DFT results

compound	space group	case	theory	result
NiTi3	-	(001)-oriented slab, ~8 Å thick, outermost Ni replaced by Fe	HISS	N(E) within ~0.2 eV of E_F 0.736 states/eV per atom
SrPdSi	P213	(001) surface, 13.0 Å film	r²SCAN+rVV10	N(E) within ~0.2 eV of E_F 0.476 states/eV per atom
Pd2Nb	Immm	(010)-oriented surface, 9.8 Å slab	BLYP	N(E) within ~0.2 eV of E_F 0.902 states/eV per atom
CeCuOTe	P4/nmm	-	r2SCAN	N(E) within ~0.2 eV of E_F 0.541 states/eV per atom; spin polarization near E_F 99.95 %; largest atomic spin magnetic moment 0.940 μB
Sr3Ni3Ga4	R3m	(11-20) surface, 10.3 Å film	r2SCAN	N(E) within ~0.2 eV of E_F 0.693 states/eV per atom
Mg4La2PtAg	Amm2	(110) surface, 9.7 Å film	PBEsol	N(E) within ~0.2 eV of E_F 0.773 states/eV per atom
AlZn4La5	P4/mmm	-	r2SCAN	N(E) within ~0.2 eV of E_F 1.020 states/eV per atom
ZnNiIrBa	R3m	(11-20)-oriented surface, 4.3 Å slab	PBEsol	N(E) within ~0.2 eV of E_F 0.730 states/eV per atom
HfTaSe	P4/nmm	-	HSE03	N(E) within ~0.2 eV of E_F 0.508 states/eV per atom
Mo6Nb	R-3m	-	TASK	N(E) within ~0.2 eV of E_F 0.468 states/eV per atom
ScNiP	Pnma	(001) surface, 7.0 Å film	HSE06	N(E) within ~0.2 eV of E_F 0.369 states/eV per atom
Al2Ni3	Fdd2	(100)-oriented surface, 8.4 Å slab	r²SCAN+rVV10	N(E) within ~0.2 eV of E_F 0.646 states/eV per atom